Computed values

[rev-vdW-DF2//r²SCAN+rVV10] (101)-oriented alpha-cristobalite SiO2 with a silanol number of 4.9 OH/nm2 (all single silanols), reaction O-H* + Si2Cl6 + H2O → O-Si(SiCl3)Cl2* + HCl + H2O (first ligand exchange; SiCl3 = trichlorosilyl), 1.63 nm² cell (remark: r2SCAN+rVV10 missed its lab check on barriers): E(TS) − E(adsorbed reactants) = 0.53 eV, E(TS) − E(separated reactants) = -0.74 eV, backward activation energy from the adsorbed product complex = 0.67 eV, overall barrier E_b (biggest climb from any state to a downstream state, up to and including desorption) = 0.94 eV